BiITe on PtTeS
functional: r2SCAN+rVV10
binding energy between the layers: 14.0 meV/Å^2
interlayer spacing: 3.36 angstrom
dipole-induced potential step at the interface: -0.341 eV